DFT results

| formula | space group | functional | result |
|---|---|---|---|
| monoclinic NaYS2O8 | P21/m | r²SCAN shifted to the HSE06 gap | refractive index along the b axis at 589 nm 1.61; n (λ = 589 nm, E at 33° to a) 1.62; refractive index (589 nm, 40° from c) 1.67 |
| rhombohedral Zn2Zr3Sc2 | R3m | DFT (r2SCAN) | imaginary part of the interband dielectric function at 3 eV 16; imaginary part of the interband dielectric function at 5 eV 6.7 |
| Am6HfO12 | R-3 | DFT (r2SCAN) | magnitude of m_s(Am) with SOC 4.92 Bohr magnetons; net μ_spin (SOC) 33.02 μB per formula unit |
| orthorhombic V2CaO5 | Pmmn | hybrid DFT (HSE06) | maximum absolute local magnetic moment on V (atomic-sphere integration) 0.71 Bohr magnetons |
| orthorhombic AlCu5 | Cmmm | DFT (r2SCAN) | R at λ = 450 nm 40 %; R at λ = 550 nm 67 %; R at λ = 633 nm 88 %; R at λ = 650 nm 90 % |
| Ba2PaSbS6 | P4/mmm | hybrid DFT (HSE06) | calculated energy band gap 0.00 eV |
| tetragonal Er2Ge2O7 | - | DFT (r2SCAN) | hole effective mass in the ab plane 28 mₑ; hole effective mass along the c axis 7.0 mₑ |
| BaYZn2 | P4/mmm | DFT (r2SCAN) | bulk resistivity times mean free path along the axis where the product is largest 25.6 ×10⁻¹⁶ Ω m² |
| Ca2Ni3Ge5 | Ibam | DFT (r2SCAN) | CIE 1976 lightness 75; a* 3; color parameter b* 4; chroma C* 5 |
| orthorhombic PaCuRbSe3 | Cmcm | r²SCAN+rVV10 | d_NN(Cu–Se) 2.44 Å; d_NN(Pa–Se) 2.84 Å; d_NN(Rb–Se) 3.41 Å |
| monoclinic Cu2RbCs2Br6 | C2/m | r²SCAN+rVV10 | magnetisation μ_0M 0.029 T; spin polarization ratio at the Fermi level -100 % |
| trigonal Ag2CuPt3 | P-3m1 | DFT (r2SCAN) | absorption cross section per unit volume of a small sphere in water from 400 to 700 nm 20 μm²/μm³; absorption cross section per unit volume of a small sphere in water from 700 to 1350 nm 3.7 μm²/μm³ |
| rhombohedral Fe8Zr3Y | R3m | DFT (r2SCAN) | zz component of the Y electric-field-gradient tensor in its principal axis system 0.07 ×10²¹ V/m²; electric field gradient asymmetry η at the yttrium nucleus 0.00 |
| Sc3CoAl3Sn2 | P-62m | DFT (r2SCAN) | atomic volume 19.0 Å3/atom |
| tetragonal AuCu2Y5 | I4/mcm | DFT (r2SCAN) | average atomic basin volume of yttrium from Bader analysis 19.6 Å3; average atomic basin volume of copper from Bader analysis 28.3 Å3; average atomic basin volume of gold from Bader analysis 42.4 Å3 |
| YbAs2O6 | P-31m | DFT (r2SCAN) | d_NN(As–O) 1.86 Å; d_NN(Yb–O) 2.36 Å |
| Ni5O8 | C2/m | r²SCAN+U | effective mass of electrons 1.80 mₑ |
| orthorhombic GaNa2KO3 | Pnma | hybrid DFT (HSE06) | calculated energy band gap 4.31 eV |
| CoNiCu2 | R3m | DFT (r2SCAN) | bandwidth of hyperbolic dispersion 0.00 eV; interband ε_2 averaged over 800–2500 nm 35 |
| monoclinic RuTlNa2Cl8 | P2/m | r²SCAN+rVV10 shifted to the HSE06 gap | calculated offset of the absorption onset above the band gap 0.27 eV; direct absorption onset at α = 10 μm⁻¹ 2.76 eV; absorption coefficient at 589 nm from direct transitions 0.053 per μm; theoretical maximum power conversion efficiency of a 0.5 μm thick solar cell from direct absorption 12.8 % |
| rhombohedral TiSc3Rb3Se8 | R-3m | r²SCAN+rVV10 | magnitude of the Sc quadrupole coupling constant 2.63 MHz; position of the highest-frequency peak in the scandium NQR spectrum 0.559 MHz; zz component of the Ti electric-field-gradient tensor in its principal axis system -0.137 ×10²¹ V/m²; electric field gradient asymmetry η at the titanium nucleus 0.00; magnitude of the Ti quadrupole coupling constant 0.819 MHz; position of the highest-frequency peak in the titanium NQR spectrum 0.175 MHz |
| orthorhombic Rh5Mo | Cmmm | DFT (r2SCAN) | zz component of the Mo electric-field-gradient tensor in its principal axis system 1.51 ×10²¹ V/m²; electric field gradient asymmetry η at the molybdenum nucleus 0.33; magnitude of the Mo quadrupole coupling constant 0.801 MHz; position of the highest-frequency peak in the molybdenum NQR spectrum 0.236 MHz |
| Ag3RuF8 | C222 | hybrid DFT (HSE06) | calculated energy band gap 0.17 eV |
| rhombohedral AsP3 | R3m | r²SCAN+rVV10 | formation energy relative to the convex hull 79 meV/atom; E_coh 3.35 eV per atom; ρ 3.03 g/cm^3 |